Computed values

Compound  Space group  System  Functional  Remark  Result
Zr2TiAl  Fm-3m  (110) surface, 4.8 Å film  r²SCAN+D3(BJ)-ATM  -  electronic density of states near the Fermi level (within about 0.2 eV) 1.057 states/eV per atom; degree of spin polarisation around E$_{F}$ 18.83 %; largest single-site spin moment (m$_{max}$) 1.474 μ_B
Sc$_{2}$HfIn$_{3}$  P4/mmm  -  r²SCAN  -  V/N 21.9 Å³ per atom
Co$_{5}$PdNi$_{6}$  Cmmm  -  PBEsol  -  V/N 10.8 Å³ per atom
ScZrRuCo(110) surface  F-43m  t$_{film}$ = 8.9 Å  r²SCAN  -  electronic density of states near the Fermi level (within about 0.2 eV) 0.810 states/eV per atom
SrMg$_{3}$Cu$_{8}$  P3m1  $\mathrm{Mn_{Mg}}$ (next to 12 Cu and 4 Mg), site fraction 1/9  PBEsol  -  electronic density of states near the Fermi level (within about 0.4 eV) 0.387 states/eV per atom; degree of spin polarisation around E$_{F}$ -11.80 %; net spin magnetisation per cell 4.095 μ_B; largest single-site spin moment (m$_{max}$) 3.905 μ_B
M-type LuTaO4  C2/c  Ru substituting for Lu, 1 in 4  r²SCAN+rVV10  -  net spin magnetisation per cell 1 μ_B; largest single-site spin moment (m$_{max}$) 0.735 μ_B
NiCu$_{8}$Al$_{3}$  C2  $\mathrm{Li_{Cu}}$ (site 5 of 5), site fraction 1/32  PBEsol  -  electronic density of states near the Fermi level (within about 0.4 eV) 0.352 states/eV per atom
Ti$_{2}$Rh  I4/mmm  $\mathrm{In_{Rh}}$, x_In = 5.56%  PBEsol  -  electronic density of states near the Fermi level (within about 0.4 eV) 0.644 states/eV per atom
BaCaBi  P4/nmm  -  r²SCAN  -  C33 41.69 GPa; C44 6.42 GPa; Poisson's ratio ν$_{H}$ in the Hill approximation 0.292; isotropic aggregate V$_{P}$ 2.752 km/s; polycrystalline shear wave velocity 1.491 km/s; Debye temperature from elastic constants 145.5 K
YCuZnAl2  I4mm  -  TM  doubtful: the average over energy may be far from the value at the Fermi level itself, and can even change the other way  electronic density of states near the Fermi level (within about 0.4 eV) 0.393 states/eV per atom
Ga3AlP2Sb2  Pmm2  -  MS-PBEl  -  computed largest gap near E$_{F}$ 0.499 eV; computed energy separation between the highest filled and lowest empty states 0.499 eV
HfSeTe  Pm  2D form, number of layers: 2  rVV10  -  WF 4.98 eV
Au$_{3}$Ag  Cmmm  neutral $\mathrm{Ag_{i}}$, 32-site supercell  r²SCAN  -  electronic density of states near the Fermi level (within about 0.4 eV) 0.247 states/eV per atom
CaCu$_{2}$SiS$_{4}$  I-42m  -  r²SCAN  -  lattice constant a 5.895 Å; unit cell dimension c 9.000 Å
KCO$_{2}$H  Cmcm  -  HLE17  -  computed smallest valence-to-conduction band gap at the same k-point 5.350 eV
Ti5Ru4Rh  P4/mmm  (110) surface, 6.5 Å film  HSE12  -  WF 4.59 eV
LiSrBi  Pnma  neutral $\mathrm{V_{Bi}}$, 24-site supercell  HSE06  -  computed largest gap near E$_{F}$ 0.485 eV; computed energy separation between the highest filled and lowest empty states 0.019 eV; net spin magnetisation per cell 1 μ_B; largest single-site spin moment (m$_{max}$) 0.051 μ_B
CrVMoO$_{7}$  P-1  $\mathrm{Ti_{Cr}}$, site fraction 1/4  r²SCAN+rVV10  -  net spin magnetisation per cell 10 μ_B; largest single-site spin moment (m$_{max}$) 2.498 μ_B
RuIrPd(11-20) surface  P3m1  t$_{film}$ = 8.1 Å  PET-OMAD-S (machine-learned potential)  -  surface formation energy 2.71 J/m^2
BaZrP2  R-3m  (11-20) surface, 7.8 Å film  r²SCAN  -  electron affinity (EA) 2.88 eV
Sr2Sc2Bi2S  I4/mmm  (100) surface, 7.3 Å film  PBEsol  -  surface formation energy 0.70 J/m^2
Pb$_{5}$SSe$_{3}$Te(010) surface  Cm  t$_{film}$ = 4.3 Å  PBEsol  -  electron affinity (EA) 3.34 eV
Ba$_{8}$Bi$_{5}$Te  I-4  neutral $\mathrm{C_{i}}$, supercell size: 28 atoms, reference: pure elements  r²SCAN+SOC  doubtful: it includes the strain energy of another functional's geometry  defect formation enthalpy ΔH$_{f}$ 3.67 eV
Ta$_{3}$Pd$_{7}$Au$_{2}$  I4/mmm  neutral $\mathrm{Au_{Pd}}$ (next to 2 Au, 6 Pd and 4 Ta), 24-site supercell  r²SCAN  -  mean radial displacement of the defect's first coordination shell (positive outward) 0.022 Å; greatest distance moved by any host atom 0.063 Å
HfCl$_{2}$Br$_{2}$  P2/c  $\mathrm{Bi_{Hf}}$, site fraction 1/6  optB88-vdW  doubtful: the moment doesn't fit the electron count, so bands are partly filled on this k-mesh  net spin magnetisation per cell 0.614 μ_B; largest single-site spin moment (m$_{max}$) 0.111 μ_B
BaSrMg$_{2}$Bi$_{4}$  I4mm  $\mathrm{Pb_{Bi}}$ (site 2 of 3), site fraction 1/20  vdW-DF  doubtful  net spin magnetisation per cell 0.428 μ_B; largest single-site spin moment (m$_{max}$) 0.038 μ_B
In$_{2}$Ga$_{2}$SSe$_{3}$  Pm  2D form, number of layers: 2  HSE06+D3  -  computed electronic band gap 2.10 eV
silver indium diselenide (AgInSe$_{2}$)  R-3m  -  r²SCAN  -  electronic density of states near the Fermi level (within about 0.2 eV) 0.223 states/eV per atom; avg. Fermi velocity v$_{F}$ 3.520 10⁵ m/s
CuAuO2  P63/mmc  (10-10) surface, 7.7 Å film  HISS  -  largest single-site spin moment (m$_{max}$) 0.521 μ_B
Zr$_{4}$GeSi(101) surface  P4/mcc  t$_{film}$ = 8.3 Å  PET-OMat-S (machine-learned potential)  -  surface formation energy 1.81 J/m^2
ZrSn3S7Se  P1  neutral Se interstitial, 24-atom cell, from the pure elements  MACE-MPA-0+D3(BJ) (machine-learned potential)  -  defect formation enthalpy ΔH$_{f}$ 1.29 eV
BaRhGe3  I4mm  -  mBEEF  -  electronic density of states near the Fermi level (within about 0.2 eV) 0.374 states/eV per atom